{"formula": "amorphous InGaZnO4 (a-InGaZnO4)", "case": "H atom (neighbours Ga at 1.65 Å (which has 3 O), Zn at 1.72 Å (3 O); nearest O at 2.75 and 2.85 Å) at an O vacancy holding one H (charge 0; as H on metal; the missing O was bonded to 1 Ga and 2 Zn; nearest metals Ga at 1.7 Å, Zn at 2.1 Å, In at 2.6 Å, Zn at 3.0 Å and Zn at 3.4 Å)", "xc": "r2SCAN meta-GGA", "remark": "not checked against measurements; a learned potential made the glass; this form is never the stable one in HSE06", "isotropic ¹H hyperfine coupling [MHz]": 32.1, "principal ¹H hyperfine value (smallest in size) [MHz]": 28.6, "principal ¹H hyperfine value (middle in size) [MHz]": 29.4, "principal ¹H hyperfine value (largest in size) [MHz]": 38.3}